Calculated properties

compound & theory & remark & ε(0) \\
\hline
amorphous Zr–Hf–O–N (21.3 at.% Zr, 16.1 at.% Hf, 38.2 at.% O and 24.4 at.% N) & DFT (r2SCAN) & a learned potential made the glass & 26.7 \\
amorphous Hf–La–O (20.1 at.% Hf, 15.8 at.% La and 64 at.% O) & DFT (r2SCAN) & a learned potential made the glass & 22.6 \\
amorphous La–Hf–O–N (23.3 at.% La, 16.9 at.% Hf, 41.9 at.% O and 17.9 at.% N) & DFT (r2SCAN) & a learned potential made the glass & 25.6 \\
amorphous SiN$_{1.083}$ (mass density 2.834 g cm⁻³) & DFT (r2SCAN) & a learned potential made the glass & 9.04 \\
amorphous Si44Ge22S34 & DFT (r2SCAN) & a learned potential made the glass & 11.9 \\
amorphous Ge–Ti–Nb–Te–O (11.9 at.% Ge, 7.3 at.% Ti, 2 at.% Nb, 11.9 at.% Te and 67 at.% O) & DFT (r2SCAN) & a learned potential made the glass & 18.4 \\
amorphous Sn61Ga30Ge9 oxide & DFT (r2SCAN) & a learned potential made the glass & 13.7 \\
amorphous Ta–Ti–Hf–O (15.1 at.% Ta, 9.6 at.% Ti, 6.2 at.% Hf and 69.2 at.% O) & DFT (r2SCAN) & a learned potential made the glass & 21.6 \\
amorphous B–Si–Ca–O (24.2 at.% B, 8.7 at.% Si, 6.7 at.% Ca and 60.4 at.% O) & DFT (r2SCAN) & a learned potential made the glass & 5.31 \\
amorphous Hf–Si–Al–O–N (24.6 at.% Hf, 7.7 at.% Si, 4.4 at.% Al, 47.5 at.% O and 15.8 at.% N) & DFT (r2SCAN) & a learned potential made the glass & 15.6 \\
amorphous Hf53Zr47 oxide & DFT (r2SCAN) & a learned potential made the glass & 21.9 \\
amorphous Hf91Sc9 oxynitride with 50% N & DFT (r2SCAN) & a learned potential made the glass & 24.0 \\